Compound; Symmetry; Case; Method; Remark; Result
orthorhombic lead zirconate; Pbam, orthorhombic; point defect C_i; r2SCAN meta-GGA; -; "C binding energy (one added atom) -4.61 eV; relaxation volume Ω_rel of an interstitial carbon atom 10.2 Å^3; change in total magnetic moment of the cell on adding one C atom 0.00 μ_B"
cubic zinc nitride; Ia-3, cubic; point defect C_i; r2SCAN meta-GGA; may include the filling of a band; C binding energy (one added atom) -3.04 eV